First-principles data

Si2N2O (Cmc21), vacancy of O next to interstitial H, charge -2, C1 symmetry
functional: RPBE at r2SCAN's lattice
bond length H-Si (at the defect): 1.560 Å

bixbyite In2O3 (Ia-3), O vacancy next to a substitutional N impurity at the O site, q = +1, point group C1
functional: DFT (r2SCAN)
mean distance from N to 3 In neighbours (for the defect's N): 2.127 Å
net spin moment: 0 μB

subsurface O interstitial at the Al-terminated RuAl(100) surface, O coverage of 1.4 atoms/nm², most favorable site 2.15 to 4.3 Å beneath the surface
functional: RPBE on rescaled rev-vdW-DF2 geometries
remark: the same calculation in rev-vdW-DF2 missed its lab check on pure metals
absorption energy (O taken from gaseous H2O minus H2, negative if exothermic): 2.11 eV
energy relative to O on the surface: 2.98 eV

Si(100)-(2×1) passivated with one H per dimer atom (two per dimer), etch step (*Si)2(*SiH)SiH + HBr(g) → (*Si)2SiHBr + *SiH2 (HBr breaking the Si-Si dimer bond), 1.18 nm² slab cell
functional: transition-state theory on ωB97M-V//r2SCAN+rVV10
remark: r2SCAN+rVV10 missed its lab check on barriers
log10 of the rate of crossing the barrier in s⁻¹ (from the gas at 1 Torr, per free site, 25 °C): -17.1
log10 of the rate of crossing the barrier in s⁻¹ (from the gas at 1 Torr, per free site, 250 °C): -8.5
log10 of the rate of crossing the barrier in s⁻¹ (from the gas at 1 Torr, per free site, 600 °C): -3.7
log10 of the rate constant of crossing the barrier in s⁻¹ (from the adsorbed state, 25 °C): -10.8
log10 of the rate constant of crossing the barrier in s⁻¹ (from the adsorbed state, 250 °C): -1.3

aqueous [Si(C3H2O4)(OH)4]²⁻, trigonal bipyramidal, singlet, ligand bound by 1 carboxyl O; ligand, in any protonation state: malonate
functional: B3LYP-D4/C-PCM with no outer waters
bond length from Si to the ligand's carboxyl O: 2.042 Å
shortest bond length from Si to hydroxide: 1.664 Å
longest bond length from Si to hydroxide: 1.719 Å

clean GaN(0001) with N adatoms, strained by +1.5% in its plane, reaction 2 N (adatoms) → N2(g) (desorption of a group V dimer) at two adatoms in neighbouring hollows (bare N and bare N), not counting the cost of moving one adatom there from the 2×2 pattern, 1.08 nm² cell
functional: r2SCAN+rVV10
remark: not checked against measurements
reaction energy (to the separated products): 0.15 eV

CoSi (P2_13), substitutional Re impurity at the Si site
functional: RPBE
remark: not checked against measurements
formation energy relative to that of Re's most stable site (extreme Co-rich limit, where a native defect costs no energy): 0.00 eV
formation energy relative to that of Re's most stable site (extreme Si-rich limit, where a native defect costs no energy): 3.06 eV
formation energy relative to that of Re's most stable site (chemical potentials midway between their two extremes): 1.34 eV

isolated neutral N–Re atom pair, lowest state found, impact parameter b = 0, vs. Ecm
functional: scalar-relativistic r2SCAN
remark: not checked against measurements
distance of closest approach (at 300 eV): 0.661 Å
distance of closest approach (at 1000 eV): 0.4612 Å
distance of closest approach (at 3000 eV): 0.3111 Å

Sn-substituted GaN (P63mc, Ga-site dopant fraction 2.78%, dopant concentration 1.2×10²¹ cm⁻³), regularly spaced neutral dopants, constrained to the pristine r2SCAN cell, no SO coupling
functional: LAK on r2SCAN geometries
remark: the same calculation in HSE06 missed its lab check
optical effective mass along c (undoped host with as many electrons in rigid bands): 0.427 m_e
optical effective mass perpendicular to c (undoped host with as many electrons in rigid bands): 0.478 m_e

Sc-substituted wurtzite AlN (50% cation-site substitution), (0001) film, +1% biaxial strain, one Al24Sc24N48 SQS
functional: r2SCAN+rVV10
remark: this method missed its lab check
optical permittivity perpendicular to c: 5.41
optical permittivity along c: 5.84

SiMe3(OMe) adsorbed on amorphous Si3N4 with 4.3 NH2 and 4.3 NH per nm², 0.86 intact molecules per nm²
functional: RPA+rSE@PBEsol//r2SCAN+rVV10
remark: not checked against measurements; one small patch, and a learned potential made the glass; the surface is metastable, as it has a lower form
adsorption energy (negative if bound): -0.63 eV

aluminum segregated at the Cu(001)∥TiN(001) coincidence interface, 1 solute per 0.83 nm², 13:9 surface unit cell match, twist angle 33.7°, TiN strain 1.5% and 1.5%
functional: RPBE
remark: not checked against measurements; an idealized interface, with no sites tried inside the TiN
segregation energy from a substitutional site in bulk Cu (negative if bound) (most stable site): -0.13 eV